monoclinic niobium ditelluride (C2/m) by rev-vdW-DF2 → net magnetic moment 0.00 μB/atom
Li3SrMnN3 (R-3), neutral N vacancy by r²SCAN with the RPA's correction → energy of a vacancy of N with the RPA's correction 2.51 eV
SnZn₁₅Ge₁₆As₈P₂₄(12̄1) surface (P1) by r2SCAN meta-GGA (remark: perhaps lowered by a distortion) → surface energy 0.80 J/m2
lithium neodymium telluride Li₃NdTe₃ (R3̄) by r²SCAN+rVV10 (remark: 4f moments left out) → net magnetic moment 0.00 μB/atom